Calculations on HfBa2Se4 in I4/mmm, tetragonal with r2SCAN yield a formation enthalpy of -2.04 eV per atom.
Calculations on coesite (silica) with r2SCAN yield a formation enthalpy of -3.01 eV per atom. Experiment gives it a formation enthalpy of -906.31 kJ/mol (coesite, 298 K).
With r2SCAN, we obtain for Co2PdPt in I-4 a formation enthalpy of -0.01 eV per atom.
With r2SCAN, we obtain for Co2Np3Si4 in C2/m, monoclinic a formation enthalpy of -0.58 eV per atom.
Calculations on Li6CdSe4 in P-42m with HSEsol yield a formation enthalpy of -1.23 eV per atom.
With r2SCAN, we obtain for Gd2CH2 in P-3m1 a formation enthalpy of -0.57 eV per atom.
With r2SCAN, we obtain for SrNiGe3 in I4mm a formation enthalpy of -0.46 eV per atom.
With PBE, we obtain for Bi3Ag5S7 in R3m, rhombohedral a formation enthalpy of -0.17 eV per atom.
Calculations on Pt2HgCs2Se4 in Fmmm, orthorhombic with r2SCAN yield a formation enthalpy of -0.72 eV per atom.
With PBE, we obtain for Nd4N2S3 in Pnnm, orthorhombic a formation enthalpy of -1.80 eV per atom.
With r2SCAN, we obtain for GaAg4Tm in P63mc, hexagonal a formation enthalpy of -0.23 eV per atom.
With r2SCAN, we obtain for Os2WTh in R-3m, rhombohedral a formation enthalpy of -0.11 eV per atom.
With r2SCAN, we obtain for indium sulfide bromide in Pmn21, orthorhombic a formation enthalpy of -0.84 eV per atom.
Calculations on AuCuLi2O4 in P42/mnm, tetragonal with r2SCAN yield a formation enthalpy of -1.13 eV per atom.
Calculations on BaLi2S2 in I4/mmm, tetragonal (no spin) with PBE yield a formation enthalpy of -1.63 eV per atom.
With r2SCAN, we obtain for Ag2Zr2F11 in Cmmm a formation enthalpy of -3.04 eV per atom.
With r2SCAN+rVV10, we obtain for Zr2IBrCl2 in P-1 a formation enthalpy of -1.60 eV per atom.
Calculations on Li2CdSnS4 in I-42m with r2SCAN yield a formation enthalpy of -1.02 eV per atom.
With r2SCAN, we obtain for OsRe5C2 in P-6m2, hexagonal a formation enthalpy of -0.06 eV per atom.
With r2SCAN, we obtain for Sr4Co2Fe2O11 in R-3m a formation enthalpy of -2.19 eV per atom.
With r2SCAN, we obtain for Sr3Bi2Te3 in Pmm2 a formation enthalpy of -1.43 eV per atom.
Calculations on PbRh3Sr2 in R-3m, rhombohedral with r2SCAN yield a formation enthalpy of -0.37 eV per atom.
With r2SCAN+rVV10, we obtain for CuK2Sb in Cmcm, orthorhombic a formation enthalpy of -0.39 eV per atom.
Calculations on Li2CuW2O8 in P-1 with PBE yield a formation enthalpy of -1.95 eV per atom.
With r2SCAN, we obtain for europium oxybromide in P4/nmm, tetragonal a formation enthalpy of -2.69 eV per atom.
With r2SCAN, we obtain for Pd6ScCaGe in R-3m, rhombohedral (no spin) a formation enthalpy of -0.71 eV per atom.
Calculations on SnPtCa2 in F-43m, cubic with PBE yield a formation enthalpy of -0.64 eV per atom.
With r2SCAN+rVV10, we obtain for AgHgSCl in Pbam a formation enthalpy of -0.49 eV per atom.
Calculations on Li3N in Pm-3m with r2SCAN yield a formation enthalpy of -0.44 eV per atom. In experiments on Li3N (P6/mmm), the formation enthalpy is -165 kJ/mol (298 K).
With r2SCAN+U, we obtain for CoO(OH) in Pnma (no spin) a formation enthalpy of -1.17 eV per atom.
With r2SCAN, we obtain for NaScF4 in I41/a a formation enthalpy of -3.84 eV per atom.
With r2SCAN, we obtain for Zr3Te2S2Br4 in P2/m, monoclinic a formation enthalpy of -1.49 eV per atom.